Computed values

## SiGeO4 in P1, neutral O vacancy (site 2 of 8), 24-atom cell
PBEsol results
remark: doubtful
displacement d_max of the most displaced host atom: 0.577 angstrom

## cubic Cu2ZnZr3 in #227, neutral O at an interstitial site (O_i), cell size N_atoms = 24
PBEsol results
displacement d_max of the most displaced host atom: 0.037 angstrom

## zinc blende titanium carbide in #216, neutral Ti self-interstitial (Ti_i), cell size N_atoms = 54
PBEsol results
displacement d_max of the most displaced host atom: 0.232 angstrom

## orthorhombic ordered TiSe0.5S0.5 in #44, neutral H at an interstitial site (H_i), cell size N_atoms = 32
PBE results
displacement d_max of the most displaced host atom: 0.050 angstrom

## rhombohedral CNTi2 in #166, neutral C self-interstitial (C_i), cell size N_atoms = 28
PBE results
displacement d_max of the most displaced host atom: 0.601 angstrom

## orthorhombic ordered GaP0.25Sb0.75 in #38, neutral H at an interstitial site (H_i), cell size N_atoms = 32
PBEsol results
displacement d_max of the most displaced host atom: 0.604 angstrom

## hexagonal Mo3S8Ta in #187, neutral H at an interstitial site (H_i), cell size N_atoms = 36
PBE+D3(BJ) results
displacement d_max of the most displaced host atom: 0.090 angstrom

## trigonal C5GeSi4Sn2 in #156, neutral vacant Si site (Va_Si) (site 1 of 4), cell size N_atoms = 36
PBE results
displacement d_max of the most displaced host atom: 0.390 angstrom

## trigonal GeMg3O8SiZn in #156, neutral vacant O site (Va_O) (site 3 of 4), cell size N_atoms = 28
r²SCAN results
displacement d_max of the most displaced host atom: 0.140 angstrom

## cubic ordered Si0.375Ge0.625 in #215, neutral Ge self-interstitial (Ge_i), cell size N_atoms = 32
r²SCAN results
displacement d_max of the most displaced host atom: 0.137 angstrom

## TiSnS3Se in P3m1, neutral O interstitial, under +1.6% of biaxial strain in the (0001) plane, 24-atom cell
PBE+D3(BJ) results
displacement d_max of the most displaced host atom: 1.126 angstrom

## spinel CdAl2O4 in Fd-3m, neutral H interstitial, 28-atom cell
PBE results
displacement d_max of the most displaced host atom: 0.432 angstrom

## zinc blende beryllium selenide in #216, neutral Se self-interstitial (Se_i), cell size N_atoms = 32
r²SCAN results
displacement d_max of the most displaced host atom: 1.109 angstrom

## In2PAs in P-4m2, neutral As interstitial, 32-atom cell
PBE results
displacement d_max of the most displaced host atom: 1.161 angstrom

## cuprite (cuprous oxide), neutral O self-interstitial (O_i), cell size N_atoms = 24
PBE results
displacement d_max of the most displaced host atom: 0.383 angstrom

## rhombohedral InGaZnO4 (IGZO) in #160, neutral In self-interstitial (In_i), +0.8% biaxial epitaxial strain on (0001) (ordered-phase indexing), 28-atom simulation cell
PBE results
displacement d_max of the most displaced host atom: 2.608 angstrom

## HfTiSe4 in P-3m1, neutral Hf interstitial, 24-atom cell
PBE+D3(BJ) results
displacement d_max of the most displaced host atom: 0.159 angstrom

## anti-rutile dititanium nitride, neutral N self-interstitial (N_i), cell size N_atoms = 24
PBEsol results
displacement d_max of the most displaced host atom: 0.075 angstrom

## rhombohedral BInPSb in #160, neutral vacant P site (Va_P), cell size N_atoms = 28
r²SCAN results
displacement d_max of the most displaced host atom: 0.435 angstrom

## vanadium dioxide(R), neutral B at an interstitial site (B_i), cell size N_atoms = 24
PBEsol results
displacement d_max of the most displaced host atom: 0.317 angstrom

## monoclinic CdMnTe2 in #8, neutral Te self-interstitial (Te_i), cell size N_atoms = 32
PBEsol results
displacement d_max of the most displaced host atom: 0.538 angstrom

## antifluorite potassium sulfide, neutral Li at an interstitial site (Li_i), cell size N_atoms = 24
PBEsol results
displacement d_max of the most displaced host atom: 2.636 angstrom

## monoclinic KLaO6Ti2 in #8, neutral vacant O site (Va_O) (site 2 of 4), cell size N_atoms = 30
PBE results
displacement d_max of the most displaced host atom: 0.215 angstrom

## zinc aluminate spinel, neutral H at an interstitial site (H_i), cell size N_atoms = 28
PBE results
displacement d_max of the most displaced host atom: 0.038 angstrom